compound	space group	case	functional	work function [eV]
tetragonal AlCr	P4/nmm, tetragonal	(001)-oriented surface, 11.6 Å film	DFT (LDA)	3.5